{"compound": "NaBaP", "space_group": "P4/nmm", "method": "DFT-PBEsol", "calculated E_g [eV]": 0.32}
{"compound": "AgVF6", "space_group": "C2/m", "system": "+2% axial strain along [010] at fixed cross-section", "method": "DFT-PBEsol", "calculated E_g [eV]": 1.08}
{"compound": "CsTe", "space_group": "Pbam", "method": "DFT-HSE06", "calculated E_g [eV]": 1.81}
{"compound": "Ga4TeSeS2", "space_group": "Cm", "method": "DD-PBE0+SOC", "calculated E_g [eV]": 1.80}
{"compound": "Au2CdSiSe2Te2", "space_group": "C2", "method": "PBEsol+D3", "calculated E_g [eV]": 0.64}
{"compound": "Sn2Si3", "space_group": "R-3m", "method": "HSE12s+SOC", "calculated E_g [eV]": 0.30}
{"compound": "zinc-blende ZnSe", "method": "DD-RSH-CAM", "calculated E_g [eV]": 2.98, "measured": "band gap 2.7 eV (zincblende, 298 K)"}
{"compound": "zirconium diselenide (ZrSe2)", "space_group": "R-3m", "method": "DFT-HSE06", "calculated E_g [eV]": 0.89, "measured": "ZrSe2 (P-3m1): band gap 1.2 eV"}
{"compound": "Ta2MnFeRu4", "space_group": "I4/mmm", "method": "DFT (LDA)", "calculated E_g [eV]": 0.00}
{"compound": "SrMg3S4", "space_group": "P4/mmm", "method": "DFT-r2SCAN", "calculated E_g [eV]": 2.88}
{"compound": "Mg2CdZnO4", "space_group": "P-4m2", "system": "-1% uniaxial strain along [001]", "method": "M06-SX", "calculated E_g [eV]": 3.20}
{"compound": "CdCuOS", "space_group": "P4/nmm", "system": "ε_biax = +1.5% in the (100) plane", "method": "DFT-HSE06", "calculated E_g [eV]": 0.00}